Simulation summary

crystal & symmetry & case & theory & result \\
\hline
Na$_4$O$_9$P$_2$Ti & Cmme, #67 & Cd$_\text{Na}$ defect (site 1 of 3), 1 out of 8 & DFT-PBEsol & length of lattice vector a 7.052 Å; b-axis length 15.59 Å; cell length c 7.548 Å; ⟨d⟩ from the doped site to its 4 NNs 2.308 Å; relative change in volume per atom -0.120 % \\
lithium tin trichloride (LiSnCl$_3$) & R3c, #161 & Mg$_\text{Li}$ defect, 1 out of 6 & DFT-PBE & length of lattice vector a 7.011 Å; cell length c 18.61 Å; ⟨d⟩ from the doped site to its 6 NNs 2.544 Å; relative change in volume per atom 0.874 % \\
magnesium metasilicate (MgSiO$_3$) & - & (100) surface slab, film thickness ~10 Å, plane indexed on the ordered lattice & DFT-PBEsol & length of lattice vector a 2.800 Å; b-axis length 6.335 Å; mean NN distance 1.774 Å; thickness d from the bottommost to the topmost atom 9.226 Å \\
In₂GaAlP₄ & P4̄2m & - & DFT-PBE & length of lattice vector a 5.715 Å; cell length c 5.752 Å \\
zinc-blende ZnS & F$\bar{4}$3m, #216 & Sb$_\text{S}$ defect, 1 out of 16 & DFT-PBEsol & length of lattice vector a 5.401 Å; ⟨d⟩ from the doped site to its 4 NNs 2.526 Å; relative change in volume per atom 2.438 % \\
ordered KCl$_{0.5}$Br$_{0.5}$ & R$\bar{3}$m, #166 & Se$_\text{Cl}$ defect, 1 out of 7 & DFT-r2SCAN & length of lattice vector a 4.610 Å; cell length c 22.17 Å; ⟨d⟩ from the doped site to its 6 NNs 3.312 Å; relative change in volume per atom 1.473 % \\
ordered Mg$_{0.5}$Hg$_{0.5}$Te & R3m, #160 & Ag$_\text{Mg}$ defect, 1 out of 7 & DFT-r2SCAN & length of lattice vector a 4.603 Å; cell length c 22.48 Å; ⟨d⟩ from the doped site to its 4 NNs 2.778 Å; relative change in volume per atom -0.608 % \\
Co$_3$CuNi$_4$ & P3m1, #156 & Pd$_\text{Ni}$ defect (site 4 of 4), 6.25% Pd doping & DFT-PBEsol & length of lattice vector a 2.470 Å; cell length c 16.15 Å; ⟨d⟩ from the doped site to its 12 NNs 2.497 Å; relative change in volume per atom 1.537 % \\